DFT results

With HSE06 hybrid DFT, we obtain for Fe replacing Si in 4H-silicon carbide [P6$_{3}$mc] (4H polytype, charge 0, spin 2, on the hexagonal site of Si, about Cs symmetry, nucleus: Fe with 4 C at 1.98 Å, part of the defect and with the most spin) (remark: transition-metal guests' couplings missed their lab check; the orbital term is left out, and may be large) a ⁵⁷Fe hyperfine principal value of smallest magnitude of -6.16 MHz, a ⁵⁷Fe hyperfine principal value of intermediate magnitude of -9.51 MHz, a largest-magnitude principal component of A(⁵⁷Fe) of -13.9 MHz and a core-polarization contribution to the ⁵⁷Fe isotropic hyperfine coupling constant of -29.1 MHz. Calculations on Fe replacing Si in alpha-quartz silica [P3$_{2}$21] (charge -1, spin 5/2, about C2 symmetry, nucleus: Fe with 4 O at 1.83 to 1.84 Å, part of the defect and with the most spin) with HSE06 hybrid DFT (remark: transition-metal guests' couplings missed their lab check; the orbital term is left out, and may be large) yield a ⁵⁷Fe hyperfine principal value of smallest magnitude of -19.5 MHz, a ⁵⁷Fe hyperfine principal value of intermediate magnitude of -19.5 MHz, a largest-magnitude principal component of A(⁵⁷Fe) of -19.7 MHz and a core-polarization contribution to the ⁵⁷Fe isotropic hyperfine coupling constant of -28.8 MHz. With HSE06 hybrid DFT, we obtain for Fe replacing Al in α-aluminum oxide [R$\bar{3}$c] (charge 0, spin 5/2, about C3 symmetry, nucleus: Fe with 6 O at 1.92 to 2.07 Å, part of the defect and with the most spin) (remark: transition-metal guests' couplings missed their lab check; the orbital term is left out, and may be large) a ⁵⁷Fe hyperfine principal value of smallest magnitude of -20.4 MHz, a ⁵⁷Fe hyperfine principal value of intermediate magnitude of -20.4 MHz, a largest-magnitude principal component of A(⁵⁷Fe) of -20.7 MHz and a core-polarization contribution to the ⁵⁷Fe isotropic hyperfine coupling constant of -29.6 MHz. Calculations on interstitial Fe in β-Si3N4 [P63/m] (charge +2, spin 2, about Ci symmetry, nucleus: Fe with 6 N at 2.38 Å, part of the defect and with the most spin) with HSE06 hybrid DFT (remark: transition-metal guests' couplings missed their lab check; the orbital term is left out, and may be large) yield a ⁵⁷Fe hyperfine principal value of smallest magnitude of -4.60 MHz, a ⁵⁷Fe hyperfine principal value of intermediate magnitude of -21.5 MHz, a largest-magnitude principal component of A(⁵⁷Fe) of -22.4 MHz and a core-polarization contribution to the ⁵⁷Fe isotropic hyperfine coupling constant of -31.2 MHz.